First-principles data

BeSiP2 (Pca21) by r²SCAN, of the electrons alone, at long wavelengths => optical anisotropy Δn 0.055, real part of the refractive index 2.962
K1 La1 O8 W2 (I-4, no. 82) by r²SCAN, of the electrons alone, at long wavelengths => optical anisotropy Δn 0.001, real part of the refractive index 1.888
Ba1 K1 Nb1 O6 Ti1 (Pm, no. 6) by r²SCAN, of the electrons alone, at long wavelengths => optical anisotropy Δn 0.100, real part of the refractive index 2.262
Al1 As2 Cu1 S1 Si1 (C2221, no. 20) by r²SCANh, of the electrons alone, at long wavelengths => optical anisotropy Δn 0.045, real part of the refractive index 2.946
LiErSe2 (R-3m) by r²SCAN, of the electrons alone, at long wavelengths => optical anisotropy Δn 0.227, real part of the refractive index 2.455
O5 Ti1 W1 (Cm, no. 8) by r²SCAN+U, of the electrons alone, at long wavelengths => optical anisotropy Δn 0.065, real part of the refractive index 2.170
FeVO4-II by HSE06, on the structure from r²SCAN+U, of the electrons alone, at long wavelengths => optical anisotropy Δn 0.056, real part of the refractive index 2.177
Cd1 Ga18 P18 S1 (P1, no. 1) by r²SCANh, of the electrons alone, at long wavelengths => optical anisotropy Δn 0.003, real part of the refractive index 2.969